Relaxed structures from a DFT study of one impact of a neutral 25 eV Ar atom on hydroxylated monoclinic HfO2(-111), with 2.3 terminal OH and 2.3 bridging OH per nm², after 3.1 exchanges per nm² of OH for Cl; incident along the normal, on a line that passes 0.33 Å from Hf 1.4 Å below the top and 1.66 Å from O 0.9 Å below the top

They can include metastable forms, forms that only their symmetry keeps from distorting, and reference structures, such as a clean host or a free molecule. Many lattices were held, and may come from another functional. Learned potentials proposed many of the starting structures, and made any amorphous part.

A slab (4 Cl, 8 H, 48 Hf and 98 O atoms), relaxed in r2SCAN with the first 39 atoms held:
158
Lattice="11.8704 0 0 -4.9449 11.0328 0 0 0 28.2" pbc="T T F"
H 5.751 0.775 2.004
H 0.148 4.439 2
H 6.411 8.122 2.001
O 6.536 0.742 2.556
O 0.933 4.409 2.553
O 7.196 8.091 2.554
H 7.313 2.317 2.789
H 1.708 5.995 2.787
H -3.897 9.674 2.787
O 7.827 3.063 3.194
O 2.221 6.74 3.193
O -3.384 10.418 3.194
O 10.59 0.437 3.717
O 4.985 4.115 3.717
O -0.62 7.793 3.717
O 4.18 0.523 3.891
O -1.425 4.201 3.891
O 4.84 7.878 3.891
O 1.743 1.992 4.309
Hf 9.5 2.307 4.263
O 8.008 5.67 4.308
Hf 3.895 5.984 4.263
O 2.403 9.348 4.307
Hf -1.71 9.662 4.263
Hf 6.26 0.164 4.485
O 8.253 0.694 4.528
Hf 3.756 2.563 4.468
Hf 0.655 3.841 4.484
O 2.648 4.372 4.528
Hf -1.849 6.241 4.467
Hf 6.92 7.519 4.484
O -2.957 8.05 4.527
Hf 4.416 9.918 4.467
Hf 0.508 0.409 4.787
Hf 6.774 4.087 4.787
Hf 1.168 7.764 4.787
O 5.817 2.115 5.188
O 0.213 5.793 5.187
O 6.478 9.47 5.187
O -0.559 2.247 5.392
O 5.706 5.925 5.391
O 0.101 9.601 5.389
O 8.517 3.221 5.73
O 2.912 6.899 5.73
O -2.695 10.576 5.728
O 3.704 2.776 6.436
O -1.901 6.451 6.438
O 4.364 10.13 6.438
O 6.624 0.157 6.812
O 1.016 3.839 6.811
O 7.282 7.515 6.812
O 0.203 0.288 6.956
O 6.469 3.966 6.956
O 0.863 7.642 6.954
Hf 5.488 1.976 7.31
Hf -0.118 5.655 7.313
Hf 6.145 9.333 7.312
O 4.216 0.398 7.591
Hf -0.266 2.286 7.574
O -1.388 4.077 7.61
Hf 6 5.962 7.571
O 4.877 7.754 7.609
Hf 0.393 9.639 7.568
O 9.634 1.659 7.69
O 4.028 5.337 7.689
O -1.58 9.015 7.688
Hf -2.69 10.844 7.748
Hf 8.521 3.485 7.752
Hf 2.915 7.16 7.753
Hf 8.38 0.098 8.012
Hf 2.772 3.777 8.008
Hf -2.831 7.452 8.009
O 1.774 1.798 8.332
O 8.041 5.472 8.333
O 2.438 9.148 8.333
O 7.245 1.954 8.544
O -3.967 9.31 8.545
O 1.636 5.633 8.55
O 4.495 2.872 8.882
O -1.107 6.557 8.888
O 5.156 10.23 8.889
O -0.27 2.603 9.606
O 5.992 6.273 9.601
O 0.385 9.948 9.594
O 8.87 3.549 9.968
O 3.263 7.217 9.972
O -2.34 10.912 9.957
O 8.046 0.01 10.145
O 2.442 3.693 10.132
O -3.168 7.362 10.141
Hf 1.455 1.714 10.461
Hf 7.72 5.385 10.459
Hf 2.118 9.063 10.454
O 0.188 0.132 10.666
O 6.454 3.801 10.663
O 0.855 7.476 10.68
Hf 7.57 2.014 10.792
Hf 1.96 5.69 10.805
Hf -3.642 9.37 10.773
Hf 4.504 3.208 10.893
Hf -1.107 6.896 10.902
Hf 5.161 10.572 10.907
O 5.634 1.391 10.985
O 0.028 5.075 11.004
O 6.298 8.747 10.998
Hf -1.257 3.493 11.178
Hf 5.011 7.172 11.17
Hf -0.601 10.849 11.165
O 9.613 1.523 11.511
O 4 5.19 11.519
O -1.608 8.881 11.5
O 3.218 1.678 11.711
O -2.387 5.346 11.706
O 3.88 9.019 11.702
O 6.719 6.215 12.045
O 1.113 9.898 12.027
O 0.488 2.574 12.056
O 7.645 2.511 12.795
O -3.571 9.865 12.78
O 2.037 6.137 12.851
O 4.887 3.292 13.06
O -0.727 6.985 13.058
O 5.552 10.646 13.063
O 10.268 3.403 13.279
O 4.663 7.08 13.28
O -0.948 10.758 13.27
Hf 9.365 1.433 13.672
Hf 3.791 5.087 13.654
O -3.149 7.214 13.71
Hf -1.858 8.796 13.662
O 3.132 10.882 13.707
Hf 3.651 1.719 13.912
O 2.49 3.54 13.869
Hf -1.981 5.402 13.891
Hf 4.29 9.08 13.896
Hf 0.514 2.95 13.996
Hf 6.773 6.624 13.977
Hf 1.172 10.29 13.956
O 1.74 1.147 14.327
O 2.375 8.506 14.306
Hf -4.63 10.575 14.33
O 5.714 1.205 14.418
Hf 6.574 3.209 14.363
O 7.997 4.834 14.351
Hf 0.919 6.924 14.352
O 0.058 4.915 14.47
O 6.341 8.585 14.486
O 11.171 1.424 14.702
O 5.567 5.096 14.696
O -0.061 8.79 14.701
O 8.245 2.245 15.322
O -2.975 9.609 15.315
Cl 2.698 5.964 15.89
H 8.223 1.651 16.092
Cl -1.507 6.582 16.137
H -3.002 9 16.072
Cl 4.318 2.776 16.173
Cl 4.726 10.226 16.154

A slab after an impact (4 Cl, 8 H, 48 Hf and 98 O atoms), relaxed in r2SCAN with the first 39 atoms held:
158
Lattice="11.8704 0 0 -4.9449 11.0328 0 0 0 28.2" pbc="T T F"
H 5.751 0.775 2.004
H 0.148 4.439 2
H 6.411 8.122 2.001
O 6.536 0.742 2.556
O 0.933 4.409 2.553
O 7.196 8.091 2.554
H 7.313 2.317 2.789
H 1.708 5.995 2.787
H -3.897 9.674 2.787
O 7.827 3.063 3.194
O 2.221 6.74 3.193
O -3.384 10.418 3.194
O 10.59 0.437 3.717
O 4.985 4.115 3.717
O -0.62 7.793 3.717
O 4.18 0.523 3.891
O -1.425 4.201 3.891
O 4.84 7.878 3.891
O 1.743 1.992 4.309
Hf 9.5 2.307 4.263
O 8.008 5.67 4.308
Hf 3.895 5.984 4.263
O 2.403 9.348 4.307
Hf -1.71 9.662 4.263
Hf 6.26 0.164 4.485
O 8.253 0.694 4.528
Hf 3.756 2.563 4.468
Hf 0.655 3.841 4.484
O 2.648 4.372 4.528
Hf -1.849 6.241 4.467
Hf 6.92 7.519 4.484
O -2.957 8.05 4.527
Hf 4.416 9.918 4.467
Hf 0.508 0.409 4.787
Hf 6.774 4.087 4.787
Hf 1.168 7.764 4.787
O 5.817 2.115 5.188
O 0.213 5.793 5.187
O 6.478 9.47 5.187
O -0.56 2.247 5.391
O 5.705 5.925 5.388
O 0.101 9.601 5.386
O 8.517 3.222 5.729
O 2.91 6.899 5.728
O -2.697 10.577 5.726
O 3.704 2.779 6.434
O -1.901 6.453 6.436
O 4.365 10.134 6.436
O 6.623 0.158 6.808
O 1.016 3.84 6.808
O 7.282 7.515 6.81
O 0.203 0.291 6.956
O 6.468 3.969 6.953
O 0.862 7.644 6.954
Hf 5.488 1.98 7.306
Hf -0.118 5.658 7.311
Hf 6.144 9.336 7.31
O 4.215 0.402 7.586
Hf -0.266 2.289 7.571
O -1.388 4.081 7.605
Hf 5.999 5.965 7.567
O 4.875 7.758 7.597
Hf 0.393 9.641 7.564
O 9.636 1.663 7.69
Hf 8.522 3.489 7.749
O 4.026 5.342 7.685
Hf 2.915 7.162 7.749
O -1.58 9.019 7.686
Hf -2.69 10.847 7.745
Hf 8.38 0.101 8.008
Hf 2.771 3.781 8.004
Hf -2.831 7.454 8.006
O 1.774 1.802 8.33
O 8.041 5.475 8.33
O 2.44 9.152 8.328
O 7.247 1.956 8.535
O 1.635 5.634 8.547
O -3.966 9.311 8.54
O 4.495 2.883 8.873
O -1.106 6.561 8.885
O 5.156 10.234 8.886
O -0.269 2.608 9.604
O 5.991 6.281 9.595
O 0.383 9.946 9.587
O 8.87 3.552 9.963
O 3.261 7.222 9.965
O -2.342 10.916 9.953
O 8.045 0.013 10.142
O 2.442 3.697 10.129
O -3.17 7.365 10.137
Hf 2.119 9.065 10.446
Hf 1.452 1.718 10.458
Hf 7.718 5.39 10.455
O 0.186 0.137 10.665
O 6.451 3.809 10.659
O 0.854 7.479 10.68
Hf 7.567 2.019 10.781
Hf 1.957 5.694 10.8
Hf -3.645 9.373 10.764
O 5.625 1.394 10.934
Hf 4.502 3.216 10.882
Hf -1.109 6.898 10.898
Hf 5.157 10.574 10.904
O 0.026 5.076 10.995
O 6.294 8.751 10.977
Hf -1.258 3.494 11.176
Hf 5.008 7.178 11.165
Hf -0.603 10.851 11.156
O 9.615 1.526 11.506
O 3.994 5.202 11.513
O -1.61 8.882 11.494
O 3.218 1.683 11.708
O -2.39 5.348 11.704
O 3.876 9.022 11.699
O 6.717 6.225 12.04
O 1.11 9.905 12.017
O 0.489 2.578 12.057
O 7.645 2.515 12.776
O 2.03 6.138 12.849
O -3.577 9.868 12.768
O 4.879 3.31 13.047
O -0.731 6.986 13.056
O 5.546 10.647 13.061
O 10.267 3.404 13.279
O 4.662 7.088 13.279
O -0.962 10.753 13.261
Hf 3.787 5.095 13.649
Hf 9.359 1.435 13.664
O -3.154 7.219 13.708
Hf -1.86 8.799 13.656
O 3.126 10.884 13.701
Hf 3.648 1.722 13.891
O 2.49 3.543 13.873
Hf -1.986 5.404 13.887
Hf 4.284 9.085 13.901
Hf 1.169 10.287 13.942
Hf 0.511 2.952 13.998
Hf 6.768 6.632 13.974
O 1.74 1.15 14.329
O 5.713 1.213 14.331
Hf 6.568 3.218 14.344
O 7.99 4.836 14.335
Hf 0.916 6.923 14.35
O 2.37 8.505 14.301
Hf -4.627 10.578 14.319
O 0.055 4.918 14.473
O 6.338 8.596 14.492
O 11.166 1.422 14.698
O 5.562 5.103 14.692
O -0.066 8.789 14.699
O 8.228 2.244 15.31
O -2.98 9.611 15.309
Cl 2.694 5.963 15.891
H -3.035 8.976 16.044
H 8.207 1.645 16.078
Cl -1.534 6.576 16.137
Cl 4.368 2.757 16.156
Cl 4.669 10.217 16.166
